Simulation summary

1. Ni3Al [Pm-3m], neutral aluminum vacancy, referenced to elemental Al: RPBE on rescaled r2SCAN geometries (remark: not checked against measurements; run without spin, though r2SCAN would give the crystal moments) energy of formation 3.5 eV